First-principles data

* InAl₂NAs₂ (P3m1, No. 156): PBEsol lowest zone-center optical phonon frequency (negative if imaginary) 40.45 cm-1
* CaPd₂Sn (R3̄m, No. 166): PBEsol lowest zone-center optical phonon frequency (negative if imaginary) 75.15 cm-1
* MgBePH (P3m1, No. 156): r2SCAN lowest zone-center optical phonon frequency (negative if imaginary) 167.7 cm-1
* cupric oxide (P4₂/mmc, No. 131), -0.8% axial strain in the [100] direction: PET-MAD-S 1.6 (machine-learned potential) lowest zone-center optical phonon frequency (negative if imaginary) 169.2 cm-1
* Zr2PdZn3In2 (P-4m2): MACE-MPA-0 (machine-learned potential) lowest zone-center optical phonon frequency (negative if imaginary) -34.51 cm-1
* Nb₂ZnC (P6₃/mmc, No. 194), biaxial ε∥ = +1%, (101̄0) plane: PET-OMat-S (machine-learned potential) lowest zone-center optical phonon frequency (negative if imaginary) 55.41 cm-1
* MgZn₅SSe₅ (Pm, No. 6): r2SCAN lowest zone-center optical phonon frequency (negative if imaginary) 49.50 cm-1, direction-averaged optical dielectric constant 5.854, mean long-wavelength refractive index 2.420
* wurtzite GaN (P63mc), +4.5% shear strain between [11-20] and [1-100]: r2SCAN lowest zone-center optical phonon frequency (negative if imaginary) 140.0 cm-1, isotropic average of the lattice thermal conductivity tensor at 300 K 218.2 W/(m K), phonon thermal conductivity perpendicular to the c-axis at 300 K 222.6 W/(m K), c-axis κ_lat at 300 K 209.4 W/(m K), average κL at 300 K (isotopically pure) 299.6 W/(m K); vs observed: GaN (P63mc): thermal conductivity = 2 W/(cm K) (single crystal, 1e+18 carriers per cm³, in the basal plane, 298 K, n-type, laser flash), thermal conductivity = 2 W/(cm K) (single crystal, 1e+18 carriers per cm³, along c, 298 K, n-type, laser flash); unstrained GaN (P63mc): thermal conductivity = 2.3 W/(cm K) (bulk)
* NbRh₇ (Fm3̄m, No. 225): PBEsol lowest zone-center optical phonon frequency (negative if imaginary) 117.6 cm-1, λ 0.404, electron mean free path at 300 K 7.036 nm
* Mn₄Co₄BiSb₃ (P4̄3m, No. 215): PET-OMat-S (machine-learned potential) lowest zone-center optical phonon frequency (negative if imaginary) 81.65 cm-1
* LaInSe₂ (Pmn2₁, No. 31): HSE06 lowest zone-center optical phonon frequency (negative if imaginary) 39.65 cm-1
* HfZr₂S₃Se₃ (P3m1, No. 156): rVV10 lowest zone-center optical phonon frequency (negative if imaginary) 20.27 cm-1
* NiAu₄Ag (P4/mmm, No. 123), +1.5% [100]/[001] shear strain: MACE-MPA-0 (machine-learned potential) lowest zone-center optical phonon frequency (negative if imaginary) 41.81 cm-1
* tantalum disulfide (R3̄m, No. 166), -2.4% [11̄00] uniaxial strain, lateral dimensions fixed: LDA lowest zone-center optical phonon frequency (negative if imaginary) 226.7 cm-1
* LiBaSeH (P4/nmm, No. 129): r²SCAN+D4 lowest zone-center optical phonon frequency (negative if imaginary) 43.42 cm-1, direction-averaged optical dielectric constant 4.589, mean long-wavelength refractive index 2.142, ne − no -0.074
* BaSF (C2/m, No. 12): LDA lowest zone-center optical phonon frequency (negative if imaginary) 72.80 cm-1
* Sc₄RhIn (P4/mmm, No. 123): HSE06 lowest zone-center optical phonon frequency (negative if imaginary) 79.29 cm-1
* Zn2SeTe (Pmmn): LDA lowest zone-center optical phonon frequency (negative if imaginary) -35.49 cm-1
* MgZnS₂ (I4̄2d, No. 122): HISS lowest zone-center optical phonon frequency (negative if imaginary) 107.9 cm-1
* RbZnGaBr₆ (P312, No. 149): PBEsol lowest zone-center optical phonon frequency (negative if imaginary) 46.49 cm-1, direction-averaged optical dielectric constant 3.478, mean long-wavelength refractive index 1.865, ne − no -0.233
* Ba₄PbO₅ (I4, No. 79): PBEsol lowest zone-center optical phonon frequency (negative if imaginary) -53.12 cm-1, direction-averaged optical dielectric constant 5.014, mean long-wavelength refractive index 2.239, ne − no -0.052
* Ta2Si3C5 (P3m1), -2.25% uniaxial strain along [0001]: PBEsol lowest zone-center optical phonon frequency (negative if imaginary) 59.90 cm-1
* AsCl₂Br (P1, No. 1), at p = 2 GPa: PET-OMat-S+D3(BJ) (machine-learned potential) lowest zone-center optical phonon frequency (negative if imaginary) 70.95 cm-1
* V₂Te (I4/mmm, No. 139): PET-OMat-S (machine-learned potential) lowest zone-center optical phonon frequency (negative if imaginary) 104.3 cm-1
* tin sesquioxide (R3̄, No. 148), +2.4% biaxial strain parallel to (0001), zero out-of-plane strain: rVV10 lowest zone-center optical phonon frequency (negative if imaginary) 104.7 cm-1
* PdAu₄Sn (C2/m, No. 12), biaxial ε∥ = +0.75%, (010) plane: r2SCAN lowest zone-center optical phonon frequency (negative if imaginary) 37.09 cm-1
* HgZn₂SeTe₂ (Imm2, No. 44), +0.5% axial strain in the [010] direction: Stillinger-Weber (force field) lowest zone-center optical phonon frequency (negative if imaginary) 54.69 cm-1
* Au2Te2Se (C2/m): optB88-vdW lowest zone-center optical phonon frequency (negative if imaginary) 16.44 cm-1
* Zn3PtSn8 (Pm-3m): MACE-MPA-0 (machine-learned potential) lowest zone-center optical phonon frequency (negative if imaginary) 35.01 cm-1
* In₄NPAs₂ (P3m1, No. 156), biaxial ε∥ = +1.5%, (101̄0) plane: PBEsol lowest zone-center optical phonon frequency (negative if imaginary) 33.32 cm-1
* Zn4PbGeO8 (F-43m): PET-MAD-S 1.6 (machine-learned potential) lowest zone-center optical phonon frequency (negative if imaginary) 88.10 cm-1
* CoIr₃Sb₄Te₄ (R3, No. 146): HSE06 lowest zone-center optical phonon frequency (negative if imaginary) 93.79 cm-1